Formula & Symmetry & Method & σ$_{abs}$/V for a small spherical nanoparticle in water at λ = 400–700 nm [μm²/μm³] & σ$_{abs}$/V for a small spherical nanoparticle in water at λ = 700–1350 nm [μm²/μm³] \\
\hline
GaZn$_2$PtRh$_4$ & P4/mmm, no. 123 & r²SCAN & 14 & 4.0 \\